Calculated properties

Q: What does DFT-PBEsol give for the band of the bend of OH bonded to Si (mixed with the motion of the slab's own bonds; Si-O stretch of OH bonded to Si; the lower in wavenumber of 2 such; 2 modes per cell) at the reacting site before the step O-HfCl3* + MeNH2 → O-HfCl2(NHMe)* + HCl (earlier: HfCl4 binds at O-H and loses Cl as HCl) on low-cristobalite SiO₂(101) (single-silanol coverage: 4.9 nm⁻²) (slab model with a cell area of 1.6 nm²) (remark: not checked against measurements; less sure, as it couples to atoms that were held; rough, from few k-points)?
A: The integrated IR absorption intensity per cell, summed over both in-plane polarisations is 390 km/mol.

Task: estimate the DFT-PBEsol result for the band of the twist of CH2 bonded to C and N (mixed with the wag of CH2 bonded to C and N; 3 modes per cell) at the reacting site after the step N-H* + Hf(NEtMe)4 → N-Hf(NEtMe)3* + HNEtMe on Si(100)-(2×1) surface made up of H–Si–Si–NH₂ dimers with all NH₂ groups on one side of the row (slab model with a cell area of 1.2 nm²) (remark: not checked against measurements; the product may have lower forms; rough, from few k-points).
Answer: integrated IR absorption intensity per cell, summed over both in-plane polarisations 32 km/mol

Task: estimate the DFT-PBEsol result for the band of the bend of NH bonded to two Si (mixed with the antisymmetric Si-N stretch of NH bonded to two Si; the higher in wavenumber of 2 such; one mode per cell) at the reacting site before the step N-H* + Hf(NMe2)4 → N-Hf(NMe2)3* + HNMe2 on amorphous Si₃N₄ with 4.3 NH₂/nm² and 4.3 NH/nm² (slab model with a cell area of 1.2 nm²) (remark: not checked against measurements; one small patch, and a learned potential made the glass).
Answer: IR intensity per cell with the field normal to the surface 3.8 km/mol

Task: estimate the DFT-PBEsol result for the band of the Al-O stretch of O bonded to Al, C and Ga (mixed with the skeletal bend at O bonded to Al, C and Ga; one mode per cell) at the reacting site after the step O-AlMe(OiPr)* + H2O → O-Al(OH)(OiPr)* + CH4 (earlier: AlMe2(OiPr) monomer binds at O-H and loses Me as CH4) on amorphous InGaZnO₄ surface carrying 6.9 × 10¹⁴ OH/cm² (slab model with a cell area of 1.2 nm²) (remark: not checked against measurements; one small patch, and a learned potential made the glass; the product may have lower forms; rough, from few k-points).
Answer: integrated IR absorption intensity per cell, summed over both in-plane polarisations 92 km/mol